Simulation summary

Compound  Symmetry  Case  Functional  Remark  Result
rhombohedral Zn$_3$Sc$_2$O$_6$  R3m, No. 160  -  SevenNet-l3i5 (machine-learned potential)  -  incompressibility 141 GPa
orthorhombic sulfur  Pbam, No. 55  at 4.5 GPa  PW91  -  density of states N(E) averaged over approximately E$_F$ ± 0.2 eV 0.387 states/eV per atom; average v$_F$ 9.361 10⁵ m/s
trigonal In$_2$GaSb$_3$  P3m1, No. 156  -  MACE-MPA-0 (machine-learned potential)  -  incompressibility 43 GPa
cubic perovskite calcium hafnate  Pm$\bar{3}$m, No. 221  -  GW (G0W0@LDA)  -  calculated energy gap 5.56 eV
monoclinic Pd$_3$Fe  C2/m, No. 12  on the lattice of Ni3Fe  DFT (PBE)  -  average nearest-neighbor distance 2.471 Å; average of the 12 shortest interatomic distances from the Pd site 2.508 Å
orthorhombic Ta$_2$NbCN$_2$  Imm2, No. 44  -2% biaxial strain in the (001) plane  PET-OMat-S (machine-learned potential)  -  mean atomic volume 11.6 Å^3/atom
trigonal TaMo$_3$S$_4$Se$_4$  P3m1, No. 156  -  PET-MAD-S 1.6 (machine-learned potential)  doubtful: it includes the strain energy of another functional's geometry  ΔH$_f$ -0.89 eV atom⁻¹
monoclinic InGa$_2$N$_3$  Cm, No. 8  -1% uniaxial strain along [010]  DFT (PBEsol)  doubtful  m$_h$* (harmonic average over directions) 0.229 m_e